Zr4Au4AlGa3 in P-43m; DFT (r2SCAN); lattice constant a 6.271 Å; density 9.350 g/cm³; mean distance to the nearest neighbour 2.709 Å; mean distance from Au to its 8 nearest neighbours 2.716 Å
tetragonal Hf1 Te4 in P4/mcc, (1 1 0) face, t_film = 18.4 Å; DFT (r2SCAN); work function 4.53 eV
cubic Cu1 La1 Ni4 in F-43m, Co substituting for Cu (Co_Cu), site fraction 1/4; DFT (PBEsol); lattice constant a 6.898 Å; mean distance from the doped site to its 16 nearest neighbours 2.881 Å; change in volume per atom -0.107 %
orthorhombic As1 K2 Li1 in Cmcm, neutral missing K atom (v_K), 32 atoms per supercell, pure elements as reference; hybrid DFT (HSE06) (remark: doubtful: it includes the strain energy of another functional's geometry); defect formation energy 1.57 eV
Ni2In2Bi in P3m1; MACE-MPA-0 (machine-learned potential); bulk modulus 71 GPa
orthorhombic Pd3 Pt3 Y2 in Pmmm; DFT (r2SCAN); density of states within about 0.4 eV of the Fermi level 0.619 states/eV per atom
Ca3Zn2Si4 in C2/m, (010) surface, 4.1 Å film; MACE-MPA-0 (machine-learned potential); surface energy 0.89 J/m2
Pt2Ni5Ga2 in C2/m, (100) surface, 10.5 Å film; DFT (r2SCAN); mean distance to the nearest neighbour 2.440 Å; distance between the film's outermost nuclei 9.749 Å; shortest distance between two atoms 2.352 Å
orthorhombic In1 Sn5 in Cmmm, (0 1 0) face, t_film = 7.2 Å; DFT (LDA); work function 4.19 eV
Mg1 Ni1 Sc1, slab model of the (001) surface, thickness ≈ 8 Å, indices referred to the ordered cell; HSEsol+SOC; theoretical band gap 0.00 eV
delafossite YCuO2 in R-3m, Nb substituting for Cu (Nb_Cu), dopant: Nb, 14.3%; DFT (PBEsol) (remark: doubtful: the cells may differ in a second way, such as a distortion that only some of them made, so their differences needn't come from the stated change); largest spin moment on one atom 0.573 μB
Bi3InS6 in P21/m, (010) surface, 6.0 Å film; DFT (r2SCAN); theoretical band gap 1.55 eV